Computed values

Calculations on AlH2I adsorbed on Al/Rh-terminated RhAl(110) with rev-vdW-DF2 (remark: a bond is so stretched that an adsorbate may be little more than its pieces; some starts fell apart, so it may be short-lived) yield a nearest surface Rh distance from adsorbate Al of 2.42 Å, a shortest Al(adsorbate)–Al(surface) bond length of 2.94 Å, a nearest surface Rh distance from adsorbate H of 1.65 Å, an aluminum–hydrogen bond length in the adsorbate of 2.03 Å and an aluminum–iodine bond length in the adsorbate of 2.47 Å.